{"formula": "single Ir adatom on 1.5% biaxially tensile-strained W(110)", "xc": "r2SCAN+rVV10", "remark": "not checked against measurements", "minimum activation energy for surface diffusion by hopping [eV]": 0.893}
{"formula": "Rh adatom on Ir(100)", "xc": "r2SCAN+rVV10", "remark": "this method missed its lab check on barriers", "minimum activation energy for surface diffusion by hopping [eV]": 1.060, "surface exchange barrier [eV]": 1.073}
{"formula": "single Au atom adsorbed on monolayer WSe2", "xc": "r2SCAN+rVV10", "remark": "this method missed its lab check on barriers", "minimum activation energy for surface diffusion by hopping [eV]": 0.014}
{"formula": "a single Ru adatom on Os(0001)", "xc": "PBEsol", "remark": "the same calculation in r2SCAN+rVV10 missed its lab check on barriers; functionals disagree on its spin", "minimum activation energy for surface diffusion by hopping [eV]": 0.658}
{"formula": "single Ru adatom on uncoated NiAl(110)", "xc": "RPBE", "remark": "the same calculation in r2SCAN+rVV10 missed its lab check on barriers", "minimum activation energy for surface diffusion by hopping [eV]": 0.507}
{"formula": "Ir adatom on Mo(110)", "xc": "RPBE", "remark": "the same calculation in r2SCAN+rVV10 missed its lab check on barriers", "minimum activation energy for surface diffusion by hopping [eV]": 0.726}
{"formula": "a single Rh adatom on two layers of pseudomorphic Ru on Rh(111)", "xc": "r2SCAN+rVV10", "remark": "not checked against measurements; the slab's magnetism may be an artefact; the added element's arrangement is assumed", "minimum activation energy for surface diffusion by hopping [eV]": 0.491}
{"formula": "Co adatom on Cu(110)", "xc": "PBEsol", "remark": "the same calculation in r2SCAN+rVV10 missed its lab check on barriers", "minimum activation energy for surface diffusion by hopping [eV]": 0.370, "hopping diffusion barrier along the second easiest direction [eV]": 1.707, "surface exchange barrier [eV]": 0.280}
{"formula": "individual Al ad-atom on Al(111) whose topmost layer has one in four atoms replaced by Si", "xc": "RPBE", "remark": "not checked against measurements; the added element's arrangement is assumed", "minimum activation energy for surface diffusion by hopping [eV]": 0.263, "surface exchange barrier [eV]": 0.375}
{"formula": "a single Co adatom on one layer of pseudomorphic Ti on Ta(110)", "xc": "PBEsol", "remark": "not checked against measurements; functionals disagree on its spin; the added element's arrangement is assumed", "minimum activation energy for surface diffusion by hopping [eV]": 0.274, "surface exchange barrier [eV]": 0.806}
{"formula": "a single Ag adatom on one layer of pseudomorphic Ag on Ru(0001)", "xc": "PBEsol", "remark": "not checked against measurements; the added element's arrangement is assumed", "minimum activation energy for surface diffusion by hopping [eV]": 0.050}
{"formula": "single Ir adatom on uncoated TiN(100)", "xc": "rev-vdW-DF2", "remark": "the same calculation in r2SCAN+rVV10 missed its lab check on barriers", "minimum activation energy for surface diffusion by hopping [eV]": 0.580}